Simulation summary

With DFT (r2SCAN), we obtain for Ca3La2Pb3 (space group P63/mcm) a net magnetization of 0.00 μB per atom.

With DFT (r2SCAN), we obtain for Ca2IrSi2 (space group Immm) a net magnetization of 0.00 μB per atom.